DFT results

Crystal  Space group  Functional  Remark  Formation energy per atom [eV per atom]
AgCuNi12Ir2  Cmmm, No. 65  SevenNet-0 (machine-learned potential)  -  0.11
In4AgY5  P4/mmm, No. 123  HSE06  doubtful: it includes the strain energy of another functional's geometry  -0.57
ordered Si2Se2.5S0.5  C2/m, No. 12  PBEsol  -  -0.24
Cu6S5Se  C222, No. 21  LDA  doubtful: it includes the strain energy of another functional's geometry  -0.30